First-principles data

binary-encounter-Bethe (BEB) theory on Hartree-Fock orbitals with an ωB97M-V threshold predicts that gaseous AsH2(NCO) (name: (isocyanato)arsine) (remark: not checked against measurements) has a total electron-impact ionization cross section at 100 eV of 8.09 Å², a total electron-impact ionization cross section at 200 eV of 6.54 Å², a total electron-impact ionization cross section at 500 eV of 3.89 Å² and a total electron-impact ionization cross section at 1000 eV of 2.38 Å².

r²SCAN gives a Zn atom (bonded to 5 O; 3.95 Å from the defect) at an O vacancy holding one H (charge -1; as H on metal; the missing O was bonded to 1 Ga and 2 Zn; nearest metals Zn at 2.0 Å, Zn at 2.0 Å, Ga at 2.1 Å, In at 2.6 Å and Ga at 3.3 Å) in amorphous In-Ga-Zn oxide (In:Ga:Zn = 5:1:3) (remark: such values missed their lab check; a learned potential made the glass; metals trap two of the electrons, and in HSE06 such forms are almost never as stable as charge +1) a quadrupole coupling C_Q of ⁶⁷Zn of 14.3 MHz and a field-gradient asymmetry η of 0.04.

GGA-PBEsol predicts that anatase TiO2 with 2 Y for Ti and 1 O vacancy in 16 formula units (lowest arrangement found, stress-free, space group P1, the ideal anatase cell's axes a ≤ b) (remark: not checked against measurements; the anatase cell is probably only metastable; functionals disagree on whether it's polar; the cell is polar, so this may be a frozen ferroelectric's response; includes local shifts around the defects) has an ionic polarization from formal charges of 3.1 μC/cm².

ωB97M-V//r2SCAN+rVV10 predicts that the etch step *Ti + *OH + HCl(g) → *Ti-Cl + H2O(g) (HCl turning OH into H2O; once the site has reacted with 1 HCl) on bare anatase TiO2(101) (cell area 1.16 nm²) (remark: not checked against measurements) has an adsorption energy before reaction (negative if bound) of -0.64 eV, a reaction energy (from the separated reactants to the separated products) of 0.09 eV, a reaction energy (from the separated reactants to the adsorbed products, before desorption) of -0.61 eV and a desorption energy of the gaseous product of 0.70 eV.

rev-vdW-DF2 gives the AlH3(N(CH3)3) surface species on W(110) a zero-point energy change on adsorption of 0.07 eV, a net Bader charge on the adsorbate of 0.10 e, a work function change on adsorption (one adsorbate per 1.14 nm²) of -2.01 eV and a highest harmonic wavenumber of the adsorbate of 3047 cm-1.

HSE predicts that Cr_W–H_ad defect pair in a free-standing trigonal-prismatic (2H) WSe2 monolayer (remark: the same atoms are lower as another defect; a hybrid suits the metal reservoir poorly; not checked against measurements) has a formation energy when neutral (from bcc Cr, H2 gas and bcc W) of 1.96 eV.

scalar-relativistic r2SCAN gives the isolated neutral Li–Ta diatomic system (zero of energy at infinitely separated atoms, lowest electronic state obtained) (remark: not checked against measurements; lacks spin-orbit coupling, which matters here) an interaction energy (2.2 Å apart) of -0.774 eV.

DD-RSH-CAM predicts that Sr on Si's site in β-Si3N4 [P63/m] (remark: a charge may not be stable) has a transition level above valence band (-1/-2) of 3.05 eV and a transition level below conduction band (-1/-2) of 3.84 eV.

r2SCAN+rVV10 gives a free-standing (100) slab of monoclinic (P21/c) Hf0.5Zr0.5O2 with 6 cation layers (Hf/Zr alternating plane by plane, ε_xx = ε_yy = +3%, unpassivated) (remark: not checked against measurements; the k-mesh can miss a band edge) an ionisation energy (mean of both faces) of 7.58 eV, an electron affinity (mean of both faces) of 3.68 eV and a calculated band gap (counting any surface states) of 3.89 eV.

RPBE ΔSCF on r2SCAN+rVV10 geometries predicts that an O atom (bonded to 2 Si and Ti of the surface) of reacted O3 (split into 3 × O (on Si and Ti)) on bare C54-phase TiSi2(001) (surface concentration Γ = 0.64 nm⁻²) (remark: its lab check passed, but had no case like this; the thin slab distorts; the surface is metastable, as it has a lower form; other products may be lower) has a core-level O 1s binding energy (from the Fermi level, calibrated to one measured line) of 531.56 eV.

ωB97X-D3(BJ) predicts that the gas-phase ligand exchange ZrCl4 + SiH(CH3)3 → ZrHCl3 + SiCl(CH3)3 has a Zr-Cl distance (reacting bond in the first reactant) of 2.31 Å, a Zr-Cl Mayer bond order (reacting bond in the first reactant) of 1.12, a Hirshfeld charge on the Zr in the first reactant of 0.63 e, a Si-H distance (reacting bond in the second reactant) of 1.49 Å, a Si-H Mayer bond order (reacting bond in the second reactant) of 0.94 and a Hirshfeld charge on the Si in the second reactant of 0.36 e.

LAK on r2SCAN geometries gives a Ga atom (bonded to 4 O at 1.82 to 1.90 Å) in melt-quenched amorphous InGaZnO4 (quench rate 270 K/ps) (undefected host, quenched structure no. 1) (remark: such values missed their lab check; a learned potential made the glass) a quadrupole coupling C_Q of ⁷¹Ga of 15.2 MHz.

GGA-PBEsol predicts that tetragonal (P42/nmc) ZrO2 with Er on 6.25% of the cation sites and compensating vacancies on 1.56% of the O sites (clamped to the polar phase's (001) plane at 0% biaxial strain, in its own lowest orientation, one quasi-random Zr30Er2O63 cell) (remark: not checked against measurements) has a mean optical permittivity of 5.46.

r2SCAN+rVV10 gives the reaction Al-O + H2O → Al-OH + H-O of one molecule with one Al-O bond in amorphous Al2O3 (at one 1.72 Å bond picked for a low transition state, with the attacked Al bonded to 4 O, and the leaving O to 3 Al at angles of 127° and 148° to the bond) (remark: not checked against measurements; a learned potential made the glass; other bonds change too; the search is unsure in glasses with a metal; includes a lasting rearrangement of the glass) an energy of the molecule beside the bond before it reacts (relative to the free gas and the empty glass) of -0.91 eV.

LDA on r2SCAN geometries predicts that the intrinsic stacking fault on (111) in GaSb [F-43m] (under 2% compressive biaxial strain in the plane) has a step in an electron's potential energy across the fault (going towards the cation face) of -0.028 eV.

r2SCAN+rVV10 gives the reaction Si-H* + SiH3(NiPr2) → Si-SiH3* + HNiPr2 (ligand exchange on a hydrogen-ended surface) on H-terminated Si(111) (one H per surface Si atom) (simulation cell of area 1.15 nm²) (remark: not checked against measurements; a lower path may exist) an activation barrier (from the adsorbed state) of 1.04 eV, a transition-state energy (relative to the separated reactants) of 0.63 eV, a reverse barrier (from the adsorbed products) of 0.94 eV and an overall barrier (largest rise from any state to a later one, desorption included) of 1.04 eV.

r2SCAN+rVV10 gives a C atom (bonded to H and 2 O, and to N of the surface) of intact adsorbed HCOOH on bare AlN(10-10) (coverage 1.08 per nm²) (remark: at best metastable, as a reacted form is lower) a bond length C-H of 1.10 Å, a bond length C-O of 1.40 Å, a bond length C-N (to the surface) of 1.50 Å and a height above the adsorbate-free surface's top heavy atom of 1.5 Å.

r2SCAN ΔSCF on r2SCAN+rVV10 geometries gives a C atom (in C2H6Ga; bonded to 3 H and Ga; one of 2 alike) of the adsorbed product of the step O-H* + GaMe3 → O-GaMe2* + CH4 on α-cristobalite SiO2(101) with 4.9 single silanols per nm² (coverage 0.61 per nm²) (remark: not checked against measurements; the product may have lower forms) a core-level C 1s binding-energy shift (relative to C bonded to 3 H and Ga in gaseous GaMe3) of -0.33 eV, an initial-state part of the C 1s shift (relative to C bonded to 3 H and Ga in gaseous GaMe3) of 0.33 eV and a final-state (screening) part of the C 1s shift (relative to C bonded to 3 H and Ga in gaseous GaMe3) of -0.66 eV.

rev-vdW-DF2 gives the ML GaS/ML Ga2S3 vdW heterostructure (Ga2S3 in the polar α-In2Se3 phase) ((1×1)/(1×1) heterostructure, polar layer lattice-matched by strain, upon switching its polarization from away from to toward GaS) (remark: not checked against measurements) a change in energy of 0.69 meV/Å², a change in the electrostatic potential step (vacuum above minus below) of 2.784 V and a change in the mean electrostatic potential at GaS's atoms relative to the polar layer's of 1.367 V.

CCSD(T)//ωB97X-D3(BJ) gives the gas-phase ion-pair formation e⁻ + InH2(NH2) → InH(NH2)⁺ + H⁻ + e⁻ (remark: not checked against measurements; a structure keeps a stray imaginary mode) a thermochemical threshold energy at 0 K of 9.00 eV.

a mean-field microkinetic model on rev-vdW-DF2 (worse than guessing on published processes) gives thermal ALD of Ir on Ir(111) from Ir(MeCp)(chd), then H2O (doses: 10 Pa for 2 s then 100 Pa for 10 s, with 5 s purges, chd: 1,3-cyclohexadiene) (remark: this model missed its lab check; the model has no sink for the precursor's carbon, so any that stays limits growth; no sign that the precursor is stable; rests on which adsorbates are assumed to crowd each other; the precursor may go on decomposing, so the real window may end far lower; the film may be impure) a highest temperature of the ALD window (scanned from 50 to 400 °C) of 400 °C.

r²SCAN predicts that an O atom (bonded to 2 Ga and 1 Zn; 2.68 Å from the defect) at interstitial H (charge -1; as H on metal; nearest metals Ga at 1.8 Å, In at 1.8 Å, Zn at 2.5 Å, In at 2.8 Å and Ga at 2.8 Å) in amorphous indium gallium zinc oxide with an atomic ratio of In:Ga:Zn = 4:2:3 (remark: not checked against measurements; a learned potential made the glass; usually not the lowest form at this charge; without the cell's charged background, about 0.2 eV higher per unit of positive charge; with the core hole its sign may differ) has an initial-state O 1s binding-energy shift (relative to its element's mean in the defect-free film) of -0.12 eV and an initial-state O 1s binding-energy shift (relative to the same atom without the defect) of -0.21 eV.

rev-vdW-DF2 predicts that an antiparallel bilayer of WS2 on MoS2 midway between AbA BaB and AbA CbC stacking (stacking order: bottom → top, anions: uppercase, lattices: strained to match, doping: symmetric dual gate, carrier temperature: 300 K, geometry: fixed) (remark: not checked against measurements) has an electronic free energy relative to AbA BaB stacking with 3×10¹³ electrons per cm² of 21.91 meV per unit cell.

ωB97X-D3(BJ) gives the gas-phase reaction Hf(CH3)2Cp2 + cyclo[OSiH2OSiH2] → Hf(OSiH2OSiH2CH3)(CH3)Cp2 (second reactant: a molecular model of a siloxane ring of two Si; surface modeled: silica) a Hirshfeld charge on the Hf in the product of 0.59 e and a Hirshfeld charge on the Si at the reaction site in the product of 0.41 e.